beta-trisilicon tetranitride, defect pair of a vacancy on the N sublattice and an As dopant on a N site, at the lowest point of the migration energy curve | HSE06 (remark: not checked against measurements) | lowest principal elastic dipole moment at charge +1 and E_F = E_v (positive sign: defect expands the lattice): 1.0 eV | intermediate principal component of the defect elastic dipole in charge state +1, Fermi energy at the valence-band maximum, positive for a defect that expands the host: 19.4 eV | largest principal elastic dipole component, q = +1, Fermi level referenced to and set at the VBM (positive sign for lattice dilation): 32.3 eV
Al3Ta (I4/mmm), (101) surface, outer planes as cut: Al/Al/Ta/Al at depths of 0.0/0.9/1.8/2.6 Å, axes: 3.8 × 3.8 × 8.6 Å | optB88-vdW//rev-vdW-DF2 (remark: not checked against measurements) | work function φ: 4.0 eV [lab value: Al3Ta (phase not stated): work function 3 eV (1500 K, approximate)]
gaseous ZnH(OMe), name: hydrido(methoxo)zinc | binary-encounter-Bethe (BEB) theory on Hartree-Fock orbitals with an ωB97M-V threshold (remark: not checked against measurements) | total electron ionization cross section at 10 eV: 0.0266 Å² | total electron ionization cross section at 12 eV: 0.280 Å² | total electron ionization cross section at 15 eV: 1.03 Å² | total electron ionization cross section at 20 eV: 2.52 Å² | total electron ionization cross section at 30 eV: 4.84 Å² | total electron ionization cross section at 50 eV: 6.96 Å²
one Ti atom on free-standing monolayer 1H-NbS2 with one S vacancy in the upper face | RPBE on rev-vdW-DF2 geometries (remark: not checked against measurements) | through-sheet diffusion barrier from above, starting at the landing site: 1.25 eV | E_a for penetration of the sheet from below, from the landing site: 1.81 eV
clean Mo(110) surface, reaction Mo(CO)6 → Mo(CO)5* + CO* at a full inhibitor layer of trimethylamine (bound by NMe3 → C3H8N* + ½ H2; 3.3 per nm²), 1.54 nm² supercell | r2SCAN+rVV10 (remark: not checked against measurements) | ΔE_rxn (separated reactants → adsorbed products): -2.59 eV
(Mg, Zr)-codoped w-GaN with Mg on 16.7% and Zr on 16.7% of cation sites, (0001) film, biaxial strain ε = 0%, one quasi-random cation arrangement in a Ga32Mg8Zr8N48 cell | r2SCAN (remark: the same calculation in r2SCAN+rVV10 missed its lab check) | ε_∞ perpendicular to c: 5.72 | ε_∞,∥: 5.89
SiCl3N(C(CH3)(NCH(CH3)2))(CH(CH3)2) adsorbed at the CoSi(100) facet with mixed cobalt and silicon termination | detailed balance with unit sticking on rev-vdW-DF2 (remark: this method missed its lab check on binding energies; a lower, chelated state may have been missed) | log₁₀ of the desorption rate coefficient in s⁻¹ at 200 °C: 9.6 | log₁₀ of the desorption rate coefficient in s⁻¹ at 300 °C: 11.2 | log₁₀ of the desorption rate coefficient in s⁻¹ at 400 °C: 12.2
a-SiO2 with an OH site density of 4.1 sites/nm², reaction [C2H3O2]* + Mo(PhEt)2 → [C2H3O2]Mo(PhEt)* + PhEt (Mo(PhEt)2 = bis(ethylbenzene)molybdenum) at a full inhibitor layer of acetic acid (bound by AcOH + OH* → C2H3O2* + H2O; 3.4 per nm²), less one molecule per cell,, 10 Pa gas pressure, 1.45 nm² cell | transition-state theory on optB88-vdW//r2SCAN+rVV10 (remark: not checked against measurements; from a constrained structure, not a true saddle; one patch of a glass that a learned potential made; the constraint may raise the top; the products lie above the transition state; the slab has a lower form; with estimated vibrations) | lg of the reactive collision probability at the surface at 250 °C: -15.2